## rhombohedral AgIn2Bi in R3m
r2SCAN+rVV10 results
elastic tensor component C11: 72.3 GPa
elastic tensor component C12: 47.7 GPa
elastic tensor component C13: 43.6 GPa
elastic tensor component C33: 68.0 GPa
elastic tensor component C44: 15.1 GPa
elastic tensor component C14: -5.4 GPa

## tetragonal La2Zn4AlSi3 in P-4m2
DFT (r2SCAN) results
Al quadrupolar coupling constant CQ (absolute value): 11.5 MHz
highest ν_NQR(Al): 3.45 MHz

## monoclinic RhPt3Cu in P2_1/m
r2SCAN+SOC results
anisotropy constant K: 5.24 MJ/m³
E_MAE: 2.4 meV per magnetic atom
magnetocrystalline anisotropy field μ₀H_A: 55 T
magnetic hardness parameter: 10.77
theoretical limit of the magnetic energy product (BH)_max: 11 kJ/m³
spin magnetization μ₀M: 0.24 T

## CsKUF6 in P312
r2SCAN+U results
magnetic moment on the uranium atom: 1.66 μ_B

## hexagonal BaAu4In6 in P-6m2
DFT (r2SCAN) results
absorption cross section per particle volume (C_abs/V) for a small sphere immersed in water, 400 to 700 nm: 14 μm²/μm³
absorption cross section per particle volume (C_abs/V) for a small sphere immersed in water, 700 to 1350 nm: 2.8 μm²/μm³

## CsGa(SeO3)2 in C2/m
DFT (r2SCAN) results
mean atoms-in-molecules (AIM) basin volume for Cs: 36.3 Å3
mean atoms-in-molecules (AIM) basin volume for Ga: 7.1 Å3
mean atoms-in-molecules (AIM) basin volume for Se: 15.8 Å3
mean atoms-in-molecules (AIM) basin volume for O: 15.1 Å3

## URuB4 in Cmmm
DFT (r2SCAN) results
U-6d N(EF) per eV per U atom: 0.19
U-5f N(EF) per eV per U atom: 1.86
Ru-4d N(EF) per eV per Ru atom: 0.60
B-2p N(EF) per eV per B atom: 0.085

## CoScF5 in C2/c
r2SCAN+U results
calculated bandgap: 4.19 eV

## MoCl3 in P-31c
hybrid DFT (HSE06) results
magnitude of the largest Mo magnetic moment within atomic spheres: 2.08 μ_B

## monoclinic La3Co2Sn4 in C2/m
DFT (r2SCAN) results
principal component of the electric field gradient at the cobalt site: 3.03 ×10²¹ V/m²
electric field gradient asymmetry η at the cobalt nucleus: 0.55
Co quadrupolar coupling constant CQ (absolute value): 30.8 MHz
highest ν_NQR(Co): 6.39 MHz

## BaGeO2(OH)2 in Cc
DFT (r2SCAN) results
electron effective mass along a direction 3° from the reciprocal axis c*: 0.43 m0
electron effective mass along the b axis: 0.44 m0
effective mass mn* for electrons 3° away from the a axis: 0.48 m0

## orthorhombic Fe6PdPt5 in Immm
DFT (r2SCAN) results
3d-projected electron count per Fe site in the occupied bands: 6.5
Fe 3d-band center vs. EF (occupied states): -3.28 eV
4d-projected electron count per Pd site in the occupied bands: 9.3
Pd 4d-band center vs. EF (occupied states): -3.53 eV
5d-projected electron count per Pt site in the occupied bands: 9.0
Pt 5d-band center vs. EF (occupied states): -3.78 eV

## tetragonal Y4NiRu3 in I4/mmm
DFT (r2SCAN) results
incompressibility: 109 GPa

## rhombohedral BaCd2(PO4)2 in R-3
DFT (r2SCAN) results
5p-projected electron count per Ba site in the occupied bands: 6.0
DOS-weighted average of E − E_VBM over occupied Ba 5p states: -10.13 eV
4d-projected electron count per Cd site in the occupied bands: 9.9
DOS-weighted average of E − E_VBM over occupied Cd 4d states: -6.65 eV
3p-projected electron count per P site in the occupied bands: 1.1
DOS-weighted average of E − E_VBM over occupied P 3p states: -4.75 eV

## Rb2CrSe3 in Cmcm
r2SCAN+rVV10 results
4p-projected electron count per Rb site in the occupied bands: 6.0
Rb 4p-band center vs. EF (occupied states): -11.28 eV
3d-projected electron count per Cr site in the occupied bands: 4.8
Cr 3d-band center vs. EF (occupied states): -2.44 eV
4p-projected electron count per Se site in the occupied bands: 4.8
Se 4p-band center vs. EF (occupied states): -2.37 eV

## TiNb3In2C2 in P3m1
DFT (r2SCAN) results
average QTAIM charge of Ti: 1.49 e
average QTAIM charge of Nb: 1.19 e
average QTAIM charge of In: -0.60 e
average QTAIM charge of C: -1.94 e